Simulation summary

When Mn24Co4Al [I-43m, cubic] is calculated with PBE, the computed gap between occupied and unoccupied bands at the sampled k-points (may overestimate the band gap, reported as 0 below 0.1 eV) is 0.00 eV.
We ran PBEsol on LaAlO3 (LAO) [I4/mcm, tetragonal] and found that its ε(0) is 27. In experiments on LaAlO3 (rhombohedral, R-3c), the static permittivity is 23.7 (polycrystal, orientational average, capacitance).
We ran PBE+D3(BJ) on RbLiO8Br2 [R3m] (remark: doubtful) and found that its formation energy per atom is -0.4 eV per atom.
When rocksalt zirconium nitride [Fm-3m, cubic] is calculated with revPBE, the DOS near EF (about ±0.2 eV) is 0.344 states/eV per atom and the average band velocity magnitude at EF is 9.952 10⁵ m/s.
We ran PBE on Zr6CN3 [R3, rhombohedral] (remark: without LO-TO splitting) and found that its top zone-centre optical mode is 550 cm-1.
We ran AM05 on VB (vanadium monoboride) [Fm-3m, cubic] (under uniaxial strain of -2.25% in the [110] direction) (remark: doubtful: it includes the strain energy of another functional's geometry) and found that its energy difference ΔE with respect to the unstrained lattice is 8.957 meV per atom.
We ran PET-OMat-S (machine-learned potential) on La2PtSi6 [Amm2, orthorhombic] ((001) plane strained biaxially by -1.6%) and found that its energy difference ΔE with respect to the unstrained lattice is 5.397 meV per atom and its mean in-plane stress σ∥ (positive = tensile) is -2.682 GPa.
We ran MACE-MPA-0 (machine-learned potential) on SrSc2SnO6 [R32] and found that its volume per atom is 13 Å3/atom.